According to HSE06//r2SCAN+rVV10, the removal of one surface atom as SiF(g) on initially bare Si0.5Ge0.5(100), with buckled dimers (p(2×2)), after adsorbing 3.3 HF per nm² (surface area of 1.23 nm² per cell) (remark: not checked against measurements; an upper bound; one random arrangement of the alloy) has a removal energy of the most easily removed site found, with surface species providing any ligands of 5.52 eV.

At the LAK + defect scattering theory level, off-center C on the Pd site in Pd$_2$Al$_3$ (P$\bar{3}$m1, trigonal) (remark: not checked against measurements) shows a direction-averaged residual resistivity per atomic percent in the dilute limit of 35.1 μΩ cm per at.%.

At the CCSD(T)//ωB97X-D3(BJ) level, the formation of the SiBr$_3$⁺/I⁻ ion pair in electron collisions with free SiBr$_3$I molecules (remark: not checked against measurements) shows a thermochemical reaction threshold ΔE(0 K) of 7.56 eV.

At the r2SCAN+rVV10 level, a surface Ru atom (bonded to 9 Ru, and to Se of the adsorbate; 1.2 Å below the adsorbate-free surface's top heavy atom) beside intact adsorbed H2Se on Ru(0001)-(2×2) with 0.25 ML of O in hcp sites (0.99 nm⁻² coverage) (remark: at best metastable, as a reacted form is lower) shows a d$_{min}$(Ru–Ru) of 2.58 Å, a largest bond length d(Ru–Ru) of 2.72 Å and a Ru–Se bond length to the adsorbate of 2.52 Å.